Q: What does PBEsol on r2SCAN+rVV10 geometries give for a ferroelectric o-phase (Pca21) Hf0.5Zr0.5O2 (111) layer between two grounded Ru (0001) contacts (6 cation planes thick, ordered alloy, hcp Ru strained to fit the film, abrupt single-domain model, polarization counted from cubic fluorite, with Hf in place of all the outermost cations at its top interface, polarized away from the top interface) (remark: not checked against measurements)?
A: The out-of-plane electric field in the film (negative when opposite to the polarization) is 1.8 MV/cm.

Task: estimate the PBEsol in Quantum ESPRESSO on r2SCAN+rVV10 geometries result for a ferroelectric o-phase (Pca21) HfO2 (001) layer between two grounded Pd (111) contacts (8 cation planes thick, fcc Pd strained to fit the film, abrupt single-domain model, polarization counted from cubic fluorite) (remark: not checked against measurements; the electrode is strained by up to 5.3%; an electrode reconstructed).
Answer: out-of-plane electric field in the film (negative when opposite to the polarization) 4.1 MV/cm